First-principles data

Crystal; Symmetry; Case; Functional; Remark; Result
kesterite Ag₂ZnSiSe₄; -; silver-site samarium, site 2c at 0 0.5 0.25, in the growth that favours it most; r2SCAN with HSE06 band edges; -; "formation energy with Fermi level at valence band top (charge +2) 0.22 eV; formation energy with Fermi level at valence band top (charge 0) 3.56 eV"
Zr0.267Sc0.733N; #225; random substitutional alloy; DFT-r2SCAN; Its Zr was calculated without spin, though such an ion may have a moment. In our three tests the state with spin was the lower, so these values may be a wrong state's; "mean nearest neighbour distances (Sc–N) 2.26 Å; mean nearest neighbour distances (Zr–N) 2.26 Å"